Computed values

Calculations on a free-standing (001) film of 8 cation layers cut from antipolar orthorhombic (Pbca) Hf0.5Zr0.5O2 (indexed on a 10.0 × 5.2 × 5.1 Å cell, Hf and Zr in alternate planes, bare) with LDA on r²SCAN+rVV10 geometries (remark: not checked against measurements) yield a surface energy γ (mean of both faces) of 2.02 J/m2, an energy difference E − E_m (m: bulk monoclinic P21/c phase) of 441.4 meV per cation, a ΔE_bulk of the parent phase relative to the m-phase (P21/c) of 27.2 meV per cation and an unsigned vacuum potential jump ΔV_vac between opposite faces of 0.00 eV.
Calculations on a free-standing (111) film of 10 cation layers cut from polar orthorhombic (Pca21) ZrO2 (polar axis c, with 4 H2O taken up on each face and 1 × (H⁺ taken off on the positive face and H⁺ added on the negative face) per 46 Å² cell) with one-shot HSE06 on r²SCAN+rVV10 orbitals and geometries (remark: not checked against measurements) yield a surface energy γ (mean of both faces, relative to the crystal and free H2O at 0 K) of -0.18 J/m2, an energy with respect to the bulk monoclinic (P21/c) phase and isolated H2O at 0 K of 36.8 meV per cation, a ΔE_bulk of the parent phase relative to the m-phase (P21/c) of 62.4 meV per cation and a ΔE per cell for H2O uptake by the bare film (ΔE < 0 is favorable) of -8.865 eV.
With LDA on r²SCAN+rVV10 geometries, we obtain for a substrate-free HfO2 film 8 cation layers thick, cut parallel to the (011) plane of the monoclinic P21/c crystal (3 O replaced by NH on each surface per 37 Å² cell) (remark: not checked against measurements) a surface energy γ (mean of both faces, relative to the crystal and free NH3 and H2O at 0 K) of 2.92 J/m2, a relative energy (references: monoclinic P21/c bulk, free NH3 and free H2O, 0 K) of 847.8 meV per cation and a reaction energy ΔE per replacement of O with NH on the pristine film, consuming NH3 and releasing H2O (negative if favourable) of 0.840 eV.
Calculations on a free-standing (001) film of 6 cation layers cut from anatase (I41/amd) TiO2 (2×2 cell, with 8 H2O taken up on each face per 57 Å² cell) with LDA on r²SCAN+rVV10 geometries (remark: the same calculation in r2SCAN+rVV10 missed its lab check) yield a surface energy γ (mean of both faces, relative to the crystal and free H2O at 0 K) of -1.53 J/m2 and a ΔE_ads per H2O vs. the bare slab (exothermic if negative) of -1.273 eV.